First-principles data

At the r²SCAN level, interstitial Mn in Cu2O [Pn-3m] (remark: the guest may have taken a host atom's site) shows a QTAIM charge of the Mn atom with the defect in the +1 charge state of 1.09 e.

At the r²SCAN+rVV10 level, Mn in an interstitial position in Ge4Se3S [P-1, #2] (ordered alloy) shows a QTAIM charge of the Mn atom with the defect in the +2 charge state of 1.12 e, a QTAIM charge of the Mn atom with the defect in the +1 charge state of 0.95 e and a QTAIM charge of the Mn atom with the defect in the 0 charge state of 0.88 e.

According to r²SCAN, Mn in an interstitial position in B4C [Cm, #8] has a QTAIM charge of the Mn atom with the defect in the +2 charge state of 1.08 e, a QTAIM charge of the Mn atom with the defect in the +1 charge state of 0.81 e, a QTAIM charge of the Mn atom with the defect in the 0 charge state of 0.60 e, a QTAIM charge of the Mn atom with the defect in the -1 charge state of 0.61 e and a QTAIM charge of the Mn atom with the defect in the -2 charge state of 0.50 e.

According to r²SCAN+rVV10, Mn in an interstitial position in MgZnSe2 [P-4m2, #115] (ordered alloy) has a QTAIM charge of the Mn atom with the defect in the +2 charge state of 1.07 e, a QTAIM charge of the Mn atom with the defect in the +1 charge state of 0.85 e and a QTAIM charge of the Mn atom with the defect in the 0 charge state of 0.65 e.